DFT results

Compound & Symmetry & Theory & Result \\
\hline
LiZn$_2$InSe$_4$ & I$\bar{4}$2m, #121 & HSE06 & crystal density 4.809 g/cm3; mean nearest-neighbour (NN) spacing 2.499 Å; lattice parameter a 5.804 Å; lattice constant c 11.65 Å; average distance from the In site to its 4 nearest neighbors 2.592 Å \\
KCuSe & Cmcm & r²SCAN & crystal density 3.636 g/cm3; mean nearest-neighbour (NN) spacing 2.622 Å; lattice parameter a 6.614 Å; b-axis lattice constant 8.142 Å; lattice constant c 6.162 Å; average distance from the Cu site to its 2 nearest neighbors 2.260 Å \\